{"compound": "Nb4Ir", "space_group": "#87", "method": "HISS", "density of states N(E) averaged over approximately EF ± 0.2 eV [states/eV per atom]": 0.433, "Hill-averaged shear modulus GH [GPa]": 79.51, "Young's modulus (Voigt–Reuss–Hill average) [GPa]": 214.1, "single-crystal elastic constant C11 [GPa]": 350.3, "single-crystal elastic constant C12 [GPa]": 172.0, "single-crystal elastic constant C13 [GPa]": 179.2}
{"compound": "Ti4GeSi7", "space_group": "#99", "method": "DFT-HSE06", "density of states N(E) averaged over approximately EF ± 0.4 eV [states/eV per atom]": 0.550}
{"compound": "CuInGe2O6", "space_group": "#146", "method": "SevenNet-0 (machine-learned potential)", "V/N [Å³/atom]": 10.7}
{"compound": "RbVTe3", "space_group": "C2221", "method": "TM", "ΔEf [eV atom⁻¹]": -0.59}